Simulation summary

KNaLi2Se2 (space group P4mm) / DFT-HSE06 / ΔEf -1.30 eV atom⁻¹
HfIr2Sc (space group #65) / mBEEF / ΔEf -1.02 eV atom⁻¹